DFT results

- T2-MgAl2C2 (P-3m1), (01-12) surface: r2SCAN+rVV10 surface energy 1.94 J/m2
- Zr3Ga (Pmma), (001) surface: the study of adsorption in HSE06+D4 (starting from r2SCAN's structures) adsorption energy of H by HSE06+D4 -0.50 eV
- CaCuP (P63/mmc, hexagonal): r2SCANh formation energy -1.02 eV/atom
- BiZr31O64 (Amm2, orthorhombic): HSE06 calculated band gap 1.94 eV